DFT results

crystal  symmetry  functional  ΔE<sub>f</sub> [eV atom⁻¹]
UIrGa<sub>5</sub>  No. 123  PBE  -0.43
LiLa<sub>4</sub>AlSi<sub>4</sub>  No. 83  r²SCAN+rVV10  -0.69
EuBe(BF<sub>4</sub>)F<sub>3</sub>  No. 160  r2SCAN  -3.45
MnSbF<sub>5</sub>  No. 2  r²SCAN+rVV10  -2.64
Bi4O5Se  P2/c  r²SCAN+rVV10  -1.20
Lu2Th3C  R-3m  r2SCAN  -0.21
2H-BaNiO3  P63/mmc  r2SCAN  -1.96
MgHfNi<sub>2</sub>H<sub>6</sub>  No. 38  r2SCAN  -0.29
Co<sub>2</sub>Sc<sub>3</sub>F<sub>15</sub>  No. 38  r²SCAN+U  -3.39
YThHf<sub>2</sub>N<sub>5</sub>  No. 8  PBEsol  -1.69
CaAu<sub>2</sub>F<sub>8</sub>  No. 87  r2SCAN  -2.01
LiSrVO<sub>4</sub>  No. 4  r²SCAN+rVV10  -2.88